Computed values

AlIn2N3 (Imm2, #44) | HSE06@PBE | theoretical widest gap near the Fermi level: 1.570 eV | theoretical gap between filled and empty levels: 1.570 eV
Zn2CdMg3Se6 (P3m1, #156), neutral vacant Mg site (site 2 of 3), cell size N_atoms = 36 | optB88-vdW (remark: doubtful: the moment doesn't fit the electron count, so bands are partly filled on this k-mesh) | theoretical widest gap near the Fermi level: 1.321 eV | theoretical gap between filled and empty levels: 0.000 eV
AlBN2 (P3m1, #156), neutral interstitial O, 36-atom simulation cell, -1.6% equibiaxial strain parallel to (0001) | HSE06@PBE | theoretical widest gap near the Fermi level: 5.486 eV | theoretical gap between filled and empty levels: 5.486 eV
WSeTe, sheet | HSE | theoretical widest gap near the Fermi level: 1.958 eV | theoretical gap between filled and empty levels: 1.958 eV